Crystal	Symmetry	System	Theory	Result
RbSbO$_{2}$	C2/c, No. 15	-	r²SCAN	density 4.71 g/cm³; energy above competing phases -49 meV/atom; cohesive energy 3.88 eV/atom
GdIrGe$_{2}$	Immm, No. 71	-	r²SCAN	density 10.71 g/cm³; cohesive energy 5.57 eV/atom; states at Fermi level 0.31 per eV per atom
Hf$_{5}$Zr$_{4}$C	P-3m1, No. 164	without spin polarization	r²SCAN	density 10.00 g/cm³; cohesive energy 6.39 eV/atom; states at Fermi level 1.14 per eV per atom
Ag5SbS4	Cmc21	-	an optimally tuned hybrid (PBE-based)	tuned share of exact exchange at short range 22.6 %; spread of the Wannier function that it's tuned on 2.45 Å²